Calculated properties

TaFeIrPt (Pmmm) was studied in r2SCAN meta-GGA, where its unscreened Drude ħω_p equals 4.31 eV, its smallest principal Drude plasma energy ħω_p equals 4.18 eV, its energy of the lowest-lying plasmon equals 14.48 eV, its solar absorptivity of the opaque material equals 43 %, its visible light transmission (VLT) through a 10 nm film equals 10 % and its spectral extent of optical hyperbolicity equals 0.00 eV.
Within r2SCAN meta-GGA, TaIrZn (Cmcm) is found to have an unscreened Drude ħω_p of 4.36 eV, a smallest principal Drude plasma energy ħω_p of 4.09 eV, an energy of the lowest-lying plasmon of 18.04 eV, a solar absorptivity of the opaque material of 48 %, a visible light transmission (VLT) through a 10 nm film of 25 % and a spectral extent of optical hyperbolicity of 0.00 eV.
Ti5CO2N2 (R-3m) was studied in r2SCAN meta-GGA, where its unscreened Drude ħω_p equals 5.36 eV, its smallest principal Drude plasma energy ħω_p equals 2.94 eV, its energy of the lowest-lying plasmon equals 12.10 eV, its plasmonic figure of merit −ε′/ε″ at 633 nm equals 2.0, its solar absorptivity of the opaque material equals 26 % and its visible light transmission (VLT) through a 10 nm film equals 54 %.
CaY<sub>2</sub>ScAs<sub>4</sub> (P2/m) was studied in r2SCAN meta-GGA, where its unscreened Drude ħω_p equals 3.04 eV, its smallest principal Drude plasma energy ħω_p equals 2.85 eV, its energy of the lowest-lying plasmon equals 16.13 eV, its solar absorptivity of the opaque material equals 62 %, its visible light transmission (VLT) through a 10 nm film equals 51 % and its spectral extent of optical hyperbolicity equals 0.00 eV.